Simulation summary

- (11$\bar{2}$0)-oriented rhombohedral ordered GaP$_{0.5}$As$_{0.5}$ surface in R3m, 7.8 Å thick film: LDA surface energy per unit area 0.9 J m-2